formula; symmetry; case; theory; result
CBrAs; R3m; -1.5% biaxial strain in the (0001) plane; HSE06+D3; "computed minimum direct band gap 4.078 eV; hole effective mass (harmonic mean over directions) 1.262 m_0"
Sr3MoO6; C2/m; -; OFR2; computed minimum direct band gap 2.466 eV
SnPb4S2Te3; I4mm, no. 107; (001) plane strained biaxially by +1.6%, remaining dimensions unchanged; DFT-HSE06; "computed minimum direct band gap 0.454 eV; E(ε) − E(0) 5.588 meV atom⁻¹; average of the two in-plane principal stresses (tension taken as positive) 1.750 GPa"
B3N2P; Fmm2, no. 42; -; HSE06+D3(BJ); computed minimum direct band gap 1.486 eV
In2AlSb3; Imm2; -; GW (G0W0 from PBE); computed minimum direct band gap 0.703 eV
BaZn2O3; Immm; on the lattice of SrZn2O3; DFT-HSE06; computed minimum direct band gap 3.855 eV
ScSF; Pmmn, no. 59; -; evGW@r²SCAN; computed minimum direct band gap 5.496 eV
ZnSc2SnN4 (zinc scandium tin nitride); Pm, no. 6; -; DFT-PBEsol; computed minimum direct band gap 0.924 eV